Computed values

## amorphous SiO2 with 4.1×10¹⁴ OH/cm², reaction O-H* + (O)2WF4* → (O)3WF3* + HF (later ligand exchange; following O-H* + WF6 → O-WF5* + HF and then O-H* + O-WF5* → (O)2WF4* + HF; the grafted W is bonded to two O of the surface), 1.45 nm² cell
r2SCAN+rVV10 results
remark: one patch of a glass that a learned potential made
QTAIM (Bader) charge of the reacting O atom at the transition state: -1.46 e
QTAIM (Bader) charge of the reacting H atom at the transition state: 0.75 e
QTAIM (Bader) charge of the reacting W atom at the transition state: 3.34 e
QTAIM (Bader) charge of the reacting F atom at the transition state: -0.74 e

## amorphous HfO2 with 6.7 OH per 100 Å² of surface, reaction O-H* + Hf(NMe2)4 → O-Hf(NMe2)3* + HNMe2 (Hf(NMe2)4 = tetrakis(dimethylamido)hafnium) at a full inhibitor layer of acetylacetone (enol) (bound by Hacac + OH* → C5H7O2* + H2O; 3.3 per nm²), less one molecule per cell,, 1.19 nm² cell
r2SCAN+rVV10 results
remark: a surface atom is drawn up, over an unknown barrier; an unconfirmed saddle; one patch of a glass that a learned potential made
partial charge of the reacting O atom at the transition state from Bader analysis: -1.32 e
partial charge of the reacting H atom at the transition state from Bader analysis: 0.55 e
partial charge of the reacting Hf atom at the transition state from Bader analysis: 2.51 e
partial charge of the reacting N atom at the transition state from Bader analysis: -1.26 e

## amorphous Al2O3 with 7.2 OH per 100 Å² of surface, reaction CF3C2H4SH → C3H4F3S* + H* (by S-H scission), 1.11 nm² cell
r2SCAN+rVV10 results
remark: one patch of a glass that a learned potential made; the slab has a lower form
partial charge of the reacting O atom at the transition state from Bader analysis: -1.59 e
partial charge of the reacting Al atom at the transition state from Bader analysis: 2.57 e
partial charge of the reacting S atom at the transition state from Bader analysis: -0.60 e
partial charge of the reacting H atom at the transition state from Bader analysis: 0.45 e

## clean Cu2O(111), reaction HfCl4 → HfCl3* + Cl* (dissociative adsorption), 1.24 nm² cell
r2SCAN+rVV10 results
remark: the reference surface relaxed to a lower form
QTAIM (Bader) charge of the reacting O atom at the transition state: -1.23 e
QTAIM (Bader) charge of the reacting Cu atom at the transition state: 0.56 e
QTAIM (Bader) charge of the reacting Hf atom at the transition state: 2.53 e
QTAIM (Bader) charge of the reacting Cl atom at the transition state: -0.60 e